tungsten (Pm-3n), chromium impurity atoms dissolved by PBEsol on r2SCAN geometries (remark: the same calculation in r2SCAN missed its lab check on differences between solutes) -> Q_vac (equilibrium, from the most stable site) 6.47 eV